First-principles data

## HfMoAl (Amm2), (100) surface
r²SCAN results
remark: on the MoAl2 side of (100), C next to Al and Mo, H to Hf and Mo
final-state energy for CH4 dissociation onto adjacent sites (r2SCAN): -0.11 eV

## LiGeTe2 (P-1), (001) surface
r²SCAN results
remark: on (001), C next to Ge, H to Te
final-state energy for CH4 dissociation onto adjacent sites (r2SCAN): -0.13 eV

## Sc11Ge10 (I4/mmm), (101) surface
r²SCAN results
remark: on the ScGe side of (101), nearest to Sc
final-state energy for CH4 dissociation onto adjacent sites (r2SCAN): -0.88 eV

## MnFe2Ga3 (Cmmm), (131) surface
r²SCAN results
remark: on (131), next to Fe and Mn
final-state energy for CH4 dissociation onto adjacent sites (r2SCAN): 0.63 eV

## Sc2Rh3Ga (P-3m1), (10-14) surface
r²SCAN results
remark: on (10−14), next to Rh and Sc
final-state energy for CH4 dissociation onto adjacent sites (r2SCAN): -0.79 eV

## Sr4RuO6 (R-3c), (11-20) surface
r²SCAN results
remark: on (11−20), C next to Sr, H to O
final-state energy for CH4 dissociation onto adjacent sites (r2SCAN): 0.60 eV

## inverse spinel NiFe2O4 (Imma), (110) surface
r²SCAN results
remark: on (110), C next to Fe, H to O
final-state energy for CH4 dissociation onto adjacent sites (r2SCAN): 0.03 eV

## HoScRh8B8 (P-4m2), (001) surface
r²SCAN results
remark: on (001), nearest to Ho and Rh
final-state energy for CH4 dissociation onto adjacent sites (r2SCAN): 0.38 eV

## CaZn2AlSi (Imm2), (001) surface
r²SCAN results
remark: on the Zn side of (001), C next to Zn, H to Al and Zn
final-state energy for CH4 dissociation onto adjacent sites (r2SCAN): 0.27 eV

## Sr2PdIn3 (Cm), (20-1) surface
r²SCAN results
remark: on the first side of (20−1), C next to In and Sr, H to Pd
final-state energy for CH4 dissociation onto adjacent sites (r2SCAN): 0.38 eV

## Hf4ZrC5 (I4/m), (310) surface
r²SCAN results
remark: on (310), C next to Hf, H to C
final-state energy for CH4 dissociation onto adjacent sites (r2SCAN): 0.75 eV

## full-Heusler LiRhGa2, (111) surface
r²SCAN results
remark: on (111), C next to Ga, H to Rh
final-state energy for CH4 dissociation onto adjacent sites (r2SCAN): 0.38 eV

## SrO2 (I4/mmm), (100) surface
r²SCAN results
remark: on (100), next to O
final-state energy for CH4 dissociation onto adjacent sites (r2SCAN): -2.53 eV

## SrGa2As2 (P2/m), (210) surface
r²SCAN results
remark: on (210), C next to Ga, H to As
final-state energy for CH4 dissociation onto adjacent sites (r2SCAN): 0.79 eV

## Cu2HgGeSe3S (Cm), (010) surface
r²SCAN results
remark: on the CuSe side of (010), C next to Cu, H to Se
final-state energy for CH4 dissociation onto adjacent sites (r2SCAN): 1.24 eV

## ReB3 (P-6m2), (10-10) surface
r²SCAN results
remark: on the ReB side of (10−10), nearest to Re
final-state energy for CH4 dissociation onto adjacent sites (r2SCAN): -0.95 eV

## Sr2Mn2O5 (Pbam), (130) surface
r²SCAN results
remark: on (130), C next to Mn, H to O
final-state energy for CH4 dissociation onto adjacent sites (r2SCAN): 0.13 eV

## ScAlGe (Cmcm), (100) surface
r²SCAN results
remark: on (100), C next to Al and Sc, H to Ge and Sc
final-state energy for CH4 dissociation onto adjacent sites (r2SCAN): 0.91 eV

## Y2Os (Pnma), (001) surface
r²SCAN results
remark: on (001), next to Os and Y
final-state energy for CH4 dissociation onto adjacent sites (r2SCAN): -0.57 eV

## Ho2AuZn16 (R3m), (0001) surface
r²SCAN results
remark: on the HoZn3 side of (0001), next to Ho and Zn
final-state energy for CH4 dissociation onto adjacent sites (r2SCAN): -0.04 eV

## Ti5V (Amm2), (010) surface
r²SCAN results
remark: on (010), C next to Ti, H to Ti and V
final-state energy for CH4 dissociation onto adjacent sites (r2SCAN): -0.80 eV

## Mg2TiIr3 (P-3m1), (10-12) surface
r²SCAN results
remark: on (10−12), next to Ir and Ti
final-state energy for CH4 dissociation onto adjacent sites (r2SCAN): -0.97 eV

## Cu2InGaS4 (I-42m), (001) surface
r²SCAN results
remark: on (001), C next to Cu, H to S
final-state energy for CH4 dissociation onto adjacent sites (r2SCAN): 2.03 eV

## Mn3Al2Ge (Cmmm), (131) surface
r²SCAN results
remark: on (131), C next to Al and Mn, H to Mn
final-state energy for CH4 dissociation onto adjacent sites (r2SCAN): 0.16 eV

## MgVSi2O6 (C2/c), (010) surface
r²SCAN results
remark: on (010), next to V
final-state energy for CH4 dissociation onto adjacent sites (r2SCAN): 0.97 eV

## YMgRhIn3 (Pmma), (211) surface
r²SCAN results
remark: on (211), C next to Rh, H to Rh and Y
final-state energy for CH4 dissociation onto adjacent sites (r2SCAN): 0.18 eV

## CaPtZn2 (Pnma), (011) surface
r²SCAN results
remark: on (011), C next to Ca and Zn, H to Pt
final-state energy for CH4 dissociation onto adjacent sites (r2SCAN): -0.06 eV

## HoRuGe (Pnma), (101) surface
r²SCAN results
remark: on (101), next to Ho and Ru
final-state energy for CH4 dissociation onto adjacent sites (r2SCAN): -0.65 eV

## Sc3Cu4Ge4 (Immm), (121) surface
r²SCAN results
remark: on (121), next to Cu and Sc
final-state energy for CH4 dissociation onto adjacent sites (r2SCAN): 0.09 eV

## tetragonal AgInSe2, (110) surface
r²SCAN results
remark: on (110), nearest to In and Se
final-state energy for CH4 dissociation onto adjacent sites (r2SCAN): 1.39 eV

## MgTi3N4 (I4/mmm), (100) surface
r²SCAN results
remark: on (100), C next to Ti, H to N
final-state energy for CH4 dissociation onto adjacent sites (r2SCAN): 0.96 eV

## MgTiPt2 (Fm-3m), (110) surface
r²SCAN results
remark: on (110), C next to Ti, H to Pt
final-state energy for CH4 dissociation onto adjacent sites (r2SCAN): 0.13 eV